{"formula": "low-density amorphous structure of InGaZnO₄ at 4.75 grams per cubic centimetre", "case": "O atom (bonded to 3 Ga; 3.99 Å from the defect) at an O vacancy holding one H (charge -1; as H on metal; the missing O was bonded to 1 In, 2 Ga and 1 Zn; nearest metals Ga at 1.9 Å, Ga at 2.2 Å, In at 2.3 Å, Ga at 2.9 Å and Zn at 3.0 Å)", "xc": "r²SCAN", "remark": "not checked against measurements; a learned potential made the glass; metals trap two of the electrons, and in HSE06 such forms are almost never as stable as charge +1; without the cell's charged background, about 0.2 eV higher per unit of positive charge; with the core hole its sign may differ", "O 1s binding energy shift in the initial-state approximation, relative to the O mean in the pristine film [eV]": -0.27, "initial-state O 1s core-level binding energy shift relative to the same atom in the defect-free structure [eV]": 0.30}